Ca8Mg8(NO4)(AsO4)7F8 (No. 5), (201) facet / r2SCAN meta-GGA (remark: perhaps lowered by a distortion) / surface energy: 0.79 J/m²